DFT (r2SCAN) predicts that Na_Pd in a-Pd80Si20 (unweighted average over sites) (remark: not checked against measurements; a learned potential made the glass) has a site-substitution energy against elemental bulk Na and Pd of 0.59 eV.
RPBE on rescaled rev-vdW-DF2 geometries gives Ir in place of one Ti atom 4.5 Å below the Si-terminated C49-TiSi2(021) surface (axes a < c < b) (remark: the same calculation in rev-vdW-DF2 missed its lab check on pure metals; the real surface would probably be partly covered by its own adatoms) a formation energy of substitutional Ir on the Ti site (referenced to the elemental solids) of 2.03 eV.
RPBE on r2SCAN geometries gives K on Nb's site in amorphous NbN (mean over sites) (remark: not checked against measurements; a learned potential made the glass) a site-substitution energy against elemental bulk K and Nb of 3.77 eV.
DFT (r2SCAN) gives W_Ni in a-Ni50Zr50 (unweighted average over sites) (remark: not checked against measurements; a learned potential made the glass; only 2 sites gave a value) a site-substitution energy against elemental bulk W and Ni of 1.88 eV.
rev-vdW-DF2 predicts that a single scandium solute atom on a substitutional site 1.8 Å below the (100) surface of iridium (remark: this method missed its lab check on pure metals; the real surface reconstructs, unlike this one) has a formation energy of substitutional Sc on the Ir site (referenced to the elemental solids) of -2.28 eV and a segregation energy ΔE_seg referenced to a like site 3.8 Å beneath the surface (negative values favour this site) of -0.32 eV.
DFT (r2SCAN) predicts that B_Mo in a-Mo2C (unweighted average over sites) (remark: not checked against measurements; a learned potential made the glass) has a site-substitution energy against elemental bulk B and Mo of 0.86 eV.
rev-vdW-DF2 gives Zn on one N site 4.3 Å below the TiN(100) surface (remark: this method missed its lab check on pure metals) a defect formation energy of substitutional Zn at N site, referenced to elemental solid Zn and gaseous NH3 minus 3/2 H2 of 6.39 eV.
PBEsol on r2SCAN geometries gives Li_Ir in a-Ir45Ta55 (unweighted average over sites) (remark: not checked against measurements; a learned potential made the glass; only 2 sites gave a value) a site-substitution energy against elemental bulk Li and Ir of 1.24 eV.
r2SCAN+rVV10 on rescaled rev-vdW-DF2 geometries gives Zr in place of one Ti atom 5.1 Å below the Si/Ti-terminated Ti5Si3(0001) surface (remark: the same calculation in rev-vdW-DF2 missed its lab check on pure metals; the slab may have a lower magnetic state) a formation energy of substitutional Zr on the Ti site (referenced to the elemental solids) of -0.10 eV.
rev-vdW-DF2 predicts that a single Pt-for-Ta substitution 3.3 Å deep in the N-terminated ε-TaN(10-11) slab (remark: this method missed its lab check on pure metals) has a formation energy of substitutional Pt on the Ta site (referenced to the elemental solids) of 3.89 eV.
RPBE on rescaled rev-vdW-DF2 geometries gives Si-terminated hexagonal MoSi2(10-11) with one Mo atom 1.2 Å below the surface replaced by Pt (remark: the same calculation in rev-vdW-DF2 missed its lab check on pure metals) a formation energy of substitutional Pt on the Mo site (referenced to the elemental solids) of 0.07 eV and a segregation energy ΔE_seg referenced to a like site 4.6 Å beneath the surface (negative values favour this site) of -1.14 eV.
BEEF-vdW on rescaled rev-vdW-DF2 geometries gives the Pd_Al defect 2.2 Å beneath the Al/Rh-terminated (110) surface of RhAl (remark: the same calculation in rev-vdW-DF2 missed its lab check on pure metals) a formation energy of substitutional Pd on the Al site (referenced to the elemental solids) of 2.55 eV and a segregation energy ΔE_seg referenced to a like site 4.3 Å beneath the surface (negative values favour this site) of 0.12 eV.
r2SCAN+rVV10 on rescaled rev-vdW-DF2 geometries gives Ir in place of one Mo atom 2.4 Å below the Si-terminated Mo3Si(110) surface (remark: the same calculation in rev-vdW-DF2 missed its lab check on pure metals) a formation energy of substitutional Ir on the Mo site (referenced to the elemental solids) of 0.42 eV and a segregation energy ΔE_seg referenced to a like site 4.1 Å beneath the surface (negative values favour this site) of -0.32 eV.
DFT (r2SCAN) gives Au_Zr in a-Zr41Si11N48 (unweighted average over sites) (remark: not checked against measurements; a learned potential made the glass) a site-substitution energy against elemental bulk Au and Zr of 3.72 eV.
rev-vdW-DF2 predicts that a single nickel solute atom on a substitutional site 2.5 Å below the (111) surface of molybdenum (remark: this method missed its lab check on pure metals) has an E_sub (Ni replacing Mo, vs. solid Mo and FM solid Ni) of 0.93 eV and a segregation energy ΔE_seg referenced to a like site 5.2 Å beneath the surface (negative values favour this site) of -0.06 eV.
r2SCAN+rVV10 on rescaled rev-vdW-DF2 geometries predicts that one carbon atom incorporated on the aluminum sublattice in the outermost plane of the aluminum-terminated (100) face of NiAl (C moves off-site on relaxation) (remark: the same calculation in rev-vdW-DF2 missed its lab check on pure metals; the clean slab may be magnetic) has a formation energy of substitutional C at the Al site with respect to CH4(g) − 2 H2(g) and Al(s) of 2.96 eV.
r2SCAN+rVV10 on rescaled rev-vdW-DF2 geometries gives Ag in place of one Si atom 5.4 Å below the Sc-terminated ScSi(010) surface (axes c < a < b) (remark: the same calculation in rev-vdW-DF2 missed its lab check on pure metals) a formation energy of substitutional Ag on the Si site (referenced to the elemental solids) of 1.84 eV.
r2SCAN+rVV10 on rescaled rev-vdW-DF2 geometries gives Nb in place of one Si atom 0.4 Å below the Si-terminated TaSi2(10-12) surface (remark: the same calculation in rev-vdW-DF2 missed its lab check on pure metals) a formation energy of substitutional Nb on the Si site (referenced to the elemental solids) of 1.61 eV and a segregation energy ΔE_seg referenced to a like site 4.2 Å beneath the surface (negative values favour this site) of -0.29 eV.
r2SCAN+rVV10 on rescaled rev-vdW-DF2 geometries predicts that a single palladium solute atom on a substitutional site 5.2 Å below the (110) surface of rhodium (remark: the same calculation in rev-vdW-DF2 missed its lab check on pure metals) has a formation energy of substitutional Pd on the Rh site (referenced to the elemental solids) of 0.29 eV.
DFT (r2SCAN) gives Re_Ti in a-Ti38B25N37 (unweighted average over sites) (remark: not checked against measurements; a learned potential made the glass) a site-substitution energy against elemental bulk Re and Ti of 3.01 eV.
PBEsol on r2SCAN geometries predicts that La_Ru in a-Ru70Ta30 (unweighted average over sites) (remark: not checked against measurements; a learned potential made the glass) has a site-substitution energy against elemental bulk La and Ru of 1.79 eV.
PBEsol on r2SCAN geometries predicts that Bi_Ru in a-Ru50Ti50 (unweighted average over sites) (remark: not checked against measurements; a learned potential made the glass) has a site-substitution energy against elemental bulk Bi and Ru of 1.27 eV.
r2SCAN+rVV10 on rescaled rev-vdW-DF2 geometries predicts that one Zr-for-Si substitution 4.4 Å deep in tetragonal WSi2(112) with Si termination (remark: the same calculation in rev-vdW-DF2 missed its lab check on pure metals) has a formation energy of substitutional Zr on the Si site (referenced to the elemental solids) of 1.51 eV.
DFT (r2SCAN) predicts that Ta_Zr in a-Ni50Zr50 (unweighted average over sites) (remark: not checked against measurements; a learned potential made the glass; only 2 sites gave a value) has a site-substitution energy against elemental bulk Ta and Zr of 0.43 eV.
rev-vdW-DF2 predicts that Al/Ir-terminated IrAl(110) with one Ir atom 0.3 Å below the surface replaced by Sc (remark: this method missed its lab check on pure metals) has a formation energy of substitutional Sc on the Ir site (referenced to the elemental solids) of -0.41 eV and a segregation energy ΔE_seg referenced to a like site 4.4 Å beneath the surface (negative values favour this site) of -1.67 eV.
BEEF-vdW on rescaled rev-vdW-DF2 geometries gives Nb_Cu in CuAl2(001) (θ phase, Al-terminated, site depth 3.5 Å) (remark: the same calculation in rev-vdW-DF2 missed its lab check on pure metals; a whole plane shifted sideways, so it may depend on the slab's size) a formation energy of substitutional Nb on the Cu site (referenced to the elemental solids) of 1.36 eV.
PBEsol on r2SCAN geometries gives Ni on W's site in amorphous Ni55W45 (mean over sites) (remark: not checked against measurements; a learned potential made the glass; only 1 site gave a value) a site-substitution energy against elemental bulk Ni and W of 0.25 eV.
rev-vdW-DF2 predicts that Ni/Si-terminated NiSi(010) with one Si atom 3.3 Å below the surface replaced by Ga (c > a > b cell setting) (remark: this method missed its lab check on pure metals) has an energy change on replacing one silicon atom with gallium drawn from gaseous GaH3 less 3/2 H2, the removed atom going to solid silicon of -1.24 eV and a segregation energy ΔE_seg referenced to a like site 5.0 Å beneath the surface (negative values favour this site) of -0.04 eV.
BEEF-vdW on rescaled rev-vdW-DF2 geometries predicts that Si/Ti-terminated TiSi(210) with one Ti atom 5.1 Å below the surface replaced by Ge (setting with a > c > b) (remark: the same calculation in rev-vdW-DF2 missed its lab check on pure metals) has a formation energy of substitutional Ge on the Ti site (referenced to the elemental solids) of 4.15 eV.
r2SCAN+rVV10 on rescaled rev-vdW-DF2 geometries gives a δ-Ni2Si(100) slab with one atom of its terminating Ni plane replaced by Zr (c > a > b cell setting) (remark: the same calculation in rev-vdW-DF2 missed its lab check on pure metals; the clean slab may be magnetic) a Zr-for-Ni substitutional energy E_subst (reference states: pure solid Zr, pure ferromagnetic solid Ni) of -0.29 eV.
DFT (r2SCAN) predicts that B_W in a-Ta40W35Si25 (unweighted average over sites) (remark: not checked against measurements; a learned potential made the glass; only 2 sites gave a value) has a site-substitution energy against elemental bulk B and W of 0.42 eV.
PBEsol on r2SCAN geometries predicts that Y on Zr's site in amorphous ZrB2 (mean over sites) (remark: not checked against measurements; a learned potential made the glass) has a site-substitution energy against elemental bulk Y and Zr of 0.76 eV.